Simulation summary

compound & symmetry & system & theory & remark & work function [eV] \\
\hline
orthorhombic TlSbO$_{4}$ & #65 & (100)-oriented surface, 3.4 Å film & DFT (PBEsol) & - & 6.22 \\
cubic CuPtSb & #216 & (110)-oriented surface, 6.4 Å film & HSEsol & doubtful & 4.86 \\
rhombohedral BaMgCu$_{2}$ & #166 & (11$\bar{2}$0)-oriented surface, 9.0 Å film & DFT (LDA) & - & 3.12 \\
tetragonal YScCu & #107 & (110)-oriented surface, 9.4 Å film & DFT (r2SCAN) & - & 3.04 \\
hexagonal Ti$_{2}$Co$_{3}$Si & #194 & (10$\bar{1}$0)-oriented surface, 12.4 Å film & DFT (r2SCAN) & - & 4.21 \\
tetragonal YNiSiN & #129 & (100)-oriented surface, 9.0 Å film & DFT (LDA) & - & 3.82 \\
Fe$_{2}$Co$_{2}$Pd & - & thin film exposing the (101) face, about 11 Å thick (on the ordered crystal's own axes), with Mn for the outermost Co & N12 & - & 3.67 \\
rhombohedral Ta$_{3}$W & #166 & (0001)-oriented surface, 3.8 Å film & hybrid DFT (HSE06) & - & 3.78 \\
orthorhombic HfNb$_{2}$B$_{4}$ & #71 & (010)-oriented surface, 8.3 Å film & rMS-RPBEl & - & 4.18 \\
hexagonal CaBSi & #187 & (11$\bar{2}$0)-oriented surface, 10.6 Å film & DFT (PBEsol) & - & 3.47 \\
orthorhombic TaNbMnB$_{4}$ & #44 & (010)-oriented surface, 4.8 Å film & DFT (r2SCAN) & doubtful & 4.78 \\
tetragonal TiIrO$_{4}$ & #109 & (110)-oriented surface, 4.6 Å film & HSE12s & doubtful: this k-mesh is coarse for a metal & 7.24 \\